{"compound": "electron-induced cleavage of a free BH(OH) molecule into neutral BH, the OH⁺ fragment ion and 2 outgoing electrons", "method": "ωB97M-V//ωB97X-D3(BJ)", "remark": "not checked against measurements", "thermochemical onset at 0 K [eV]": 18.50}
{"compound": "reaction ZnCl(O2CH)(g) + e⁻ → ZnCl⁺(g) + O2CH(g) + 2e⁻", "method": "ωB97M-V//ωB97X-D3(BJ)", "remark": "not checked against measurements", "thermochemical onset at 0 K [eV]": 13.33}
{"compound": "gas-phase ion-pair formation e⁻ + SnMeI → SnI⁺ + CH3⁻ + e⁻", "method": "PBE0-D3(BJ)//ωB97X-D3(BJ)", "remark": "not checked against measurements", "thermochemical onset at 0 K [eV]": 9.34}
{"compound": "gas-phase dissociative electron attachment e⁻ + GaH2(OSiMe3) → GaH(OSiMe3) + H⁻", "method": "r2SCAN-D4//ωB97X-D3(BJ)", "remark": "not checked against measurements", "thermochemical onset at 0 K [eV]": 2.52}
{"compound": "gas-phase ion-pair formation e⁻ + InH2(NMe2) → InH2⁺ + NMe2⁻ + e⁻", "method": "ωB97M-V//ωB97X-D3(BJ)", "remark": "not checked against measurements", "thermochemical onset at 0 K [eV]": 8.89}
{"compound": "gas-phase dipolar dissociation e⁻ + CrS → Cr⁺ + S⁻ + e⁻", "method": "B2GP-PLYP-D3(BJ)//ωB97X-D3(BJ)", "remark": "not checked against measurements", "thermochemical onset at 0 K [eV]": 7.72}
{"compound": "gas-phase dissociative ionization e⁻ + GaBr3(SMe2) → GaBr3⁺ + Me2S + 2 e⁻", "method": "r2SCAN-D4//ωB97X-D3(BJ)", "remark": "not checked against measurements", "thermochemical onset at 0 K [eV]": 11.34}
{"compound": "gas-phase dissociative electron attachment e⁻ + TaCl3(NMe2) → TaCl3⁻ + NMe2", "method": "PBE0-D3(BJ)//ωB97X-D3(BJ)", "remark": "not checked against measurements; a ground state's spin is unsure", "thermochemical onset at 0 K [eV]": 2.38}
{"compound": "gas-phase dissociative ionization e⁻ + CH2OMe → CH3OCH⁺ + H + 2 e⁻", "system": "parent molecule: methoxymethyl radical", "method": "CCSD(T)//ωB97X-D3(BJ)", "remark": "not checked against measurements", "thermochemical onset at 0 K [eV]": 11.65}
{"compound": "gas-phase ion-pair formation e⁻ + SiH(NMe2) → SiH⁺ + NMe2⁻ + e⁻", "method": "B2GP-PLYP-D3(BJ)//ωB97X-D3(BJ)", "remark": "not checked against measurements", "thermochemical onset at 0 K [eV]": 11.47}
{"compound": "gas-phase DEA channel Sn(NH2)2 + e⁻ → Sn(NH2) + NH2⁻", "method": "ωB97M-V//ωB97X-D3(BJ)", "remark": "not checked against measurements", "thermochemical onset at 0 K [eV]": 2.55}
{"compound": "gas-phase dissociative electron attachment e⁻ + SiEtCl3 → SiEtCl2 + Cl⁻", "method": "ωB97M-V//ωB97X-D3(BJ)", "remark": "not checked against measurements", "thermochemical onset at 0 K [eV]": 1.30}
{"compound": "the gas-phase dissociative ionization e⁻ + Bi(NH2) → Bi⁺ + NH2 + 2 e⁻", "method": "r2SCAN-D4//ωB97X-D3(BJ)", "remark": "not checked against measurements; an atom's spin-orbit lowering may be too small", "thermochemical onset at 0 K [eV]": 9.44}
{"compound": "gas-phase dissociative electron attachment e⁻ + Hf(vinyl)Cl3 → HfCl3 + C2H3⁻", "method": "ωB97M-V//ωB97X-D3(BJ)", "remark": "not checked against measurements", "thermochemical onset at 0 K [eV]": 3.05}
{"compound": "gas-phase dissociative ionization e⁻ + GeMe3(NSi2H6) → GeMe2(NSi2H6)⁺ + CH3 + 2 e⁻", "method": "r2SCAN-D4//ωB97X-D3(BJ)", "remark": "not checked against measurements", "thermochemical onset at 0 K [eV]": 9.32}
{"compound": "the gas-phase dissociative electron attachment e⁻ + C2H3 → CH2C + H⁻", "system": "parent molecule: vinyl radical", "method": "ωB97M-V//ωB97X-D3(BJ)", "remark": "not checked against measurements", "thermochemical onset at 0 K [eV]": 2.48}
{"compound": "gas-phase ion-pair formation e⁻ + SiH2(NHMe2) → SiH(NHMe2)⁺ + H⁻ + e⁻", "method": "r2SCAN-D4//ωB97X-D3(BJ)", "remark": "not checked against measurements", "thermochemical onset at 0 K [eV]": 8.78}
{"compound": "the gas-phase dissociative electron attachment e⁻ + AlHMe → AlH⁻ + CH3", "method": "ωB97M-V//ωB97X-D3(BJ)", "remark": "not checked against measurements", "thermochemical onset at 0 K [eV]": 1.79}
{"compound": "gas-phase dissociative ionization e⁻ + GeHMe2 → GeHMe⁺ + CH3 + 2 e⁻", "method": "r2SCAN-D4//ωB97X-D3(BJ)", "remark": "not checked against measurements", "thermochemical onset at 0 K [eV]": 10.40}
{"compound": "gas-phase EI fragmentation OsO2F2 + e⁻ → [OsO2F]⁺ + F + 2e⁻", "method": "ωB97M-V//ωB97X-D3(BJ)", "remark": "not checked against measurements", "thermochemical onset at 0 K [eV]": 13.67}
{"compound": "gas-phase dissociative electron attachment e⁻ + RhCp(thf) → Rh(thf)⁻ (as loosely held pieces) + Cp", "system": "thf: tetrahydrofuran", "method": "r2SCAN-D4//ωB97X-D3(BJ)", "remark": "not checked against measurements", "thermochemical onset at 0 K [eV]": 2.71}
{"compound": "the gas-phase dissociative electron attachment e⁻ + SbF → Sb + F⁻", "method": "B2GP-PLYP-D3(BJ)//ωB97X-D3(BJ)", "remark": "not checked against measurements", "thermochemical onset at 0 K [eV]": 0.76}
{"compound": "dissociative attachment process e + WOBr → O⁻ + WBr in the gas phase", "method": "PBE0-D3(BJ)//ωB97X-D3(BJ)", "remark": "not checked against measurements", "thermochemical onset at 0 K [eV]": 5.95}
{"compound": "gas-phase dissociative electron attachment e⁻ + SiH2(SMe) → SiH(SMe)⁻ + H", "method": "PBE0-D3(BJ)//ωB97X-D3(BJ)", "remark": "not checked against measurements", "thermochemical onset at 0 K [eV]": 1.48}